Calculated properties

At the r2SCAN+rVV10 level, Tl2AgCuI4 (I-42m, #121) shows a theoretical density of 7.09 g/cm3, an E_compound − E_competing phases of 21 meV per atom and a cohesive energy (E_coh) of 2.70 eV/atom.
According to derived from perturbation theory for the dielectric response (r2SCAN), CuC4N3 (P1) has a difference between the in-plane principal refractive indices of 0.767.
According to r2SCAN+rVV10, Sr5Ag6Te2 (R-3m, #166) has a largest principal value of the plasma frequency tensor of 4.48 eV and a ħω_p,max − ħω_p,min of 3.95 eV.
According to r2SCAN meta-GGA, NaThTeF3 (P3m1, #156) has a formation energy from the elements of -3.2 eV/atom.
At the phonons alone in PBEsol, at 300 K, with spin-orbit coupling level, NaCa2Cu3Sb3 (P-6m2) shows an electron-phonon resistivity at 300 K (SOC included) of 22.96 μΩ cm and an electron MFP at 300 K, SOC included of 12.4 nm.
At the r2SCAN meta-GGA level, LaZn2Tl2 (I4/mmm, #139) shows a theoretical density of 9.51 g/cm3, an E_compound − E_competing phases of 61 meV per atom and a density of states at the Fermi energy of 0.39 per eV per atom.
According to r2SCAN meta-GGA, YTiNbO6 (P21/c) has a theoretical density of 5.13 g/cm3, an E_compound − E_competing phases of 8 meV per atom and a cohesive energy (E_coh) of 7.00 eV/atom.
At the GGA-PBE level, CuPtTe3 (R3m, #160) shows a cell volume per atom of 26 Å³/atom.
At the GGA-PBEsol level, Ti2CN (R-3m, #166) shows a constant-volume pressure rise per kelvin at 300 K from DFT-PBEsol of 5.35 MPa/K.
At the r2SCAN+U level, Na2NiO3 (C2/m) shows a calculated minimum direct band gap of 1.67 eV.
At the r2SCAN+rVV10 level, La4OTe4 (P-43m, #215) (element: La) shows a Vzz(La) of -14.48 10²¹ V/m², an EFG asymmetry parameter η at La of 0.00, a ¹³⁹La QCC of 72.13 MHz and a highest ¹³⁹La NQR frequency of 15.46 MHz.
At the the Bethe-Salpeter equation (on r2SCAN's bands) level, K2AgVS4 (Fddd, #70) shows a total oscillator strength of the first bright excitonic transition of 0.12 per nm³, a ΔEST of 148.3 meV, a polarization-maximized oscillator strength of the lowest bright excitonic transition of 0.4 per nm³, a lowest singlet exciton binding energy from the Bethe–Salpeter equation of 0.949 eV, a first bright exciton energy above S1 of 269 meV and an energy of the first non-dark singlet exciton relative to the lowest singlet of 235 meV.